Simulation summary

Q³ α-cristobalite SiO2(101) surface (4.9 SiOH nm⁻²), band of the O-H stretch of weakly hydrogen-bonded OH bonded to Si (one mode per cell) at the reacting site after the step O-HfCl3* + Me2NNH2 → O-HfCl2(NHNMe2)* + HCl (earlier: HfCl4 binds at O-H and loses Cl as HCl), simulation cell of 1.6 nm² | r2SCAN+rVV10 (remark: the product may have lower forms) | d_avg of the bonds involved in the stretching mode: 0.963 Å | bond-parallel Cartesian force constant k∥ between the two bonded atoms: 49.4 eV/Å² | hydrogen-to-oxygen distance in the hydrogen bond: 2.49 Å